First-principles data

Within RPBE at r²SCAN's lattice, a pair made of a vanadium-for-Si substitution and interstitial C in 4H-SiC (4H, q = +3, Cs symmetry) is found to have a mean distance from C to 2 C neighbours (for the defect's C) of 1.419 Å.